According to DFT-PBEsol, Mg3SbAs [C2/m] (remark: doubtful: the cell and its end members may not have kept one structure) has a ΔH_mix relative to Mg3Sb2 (P-3m1) and Mg3As2 (P-3m1) of 20.09 meV atom⁻¹.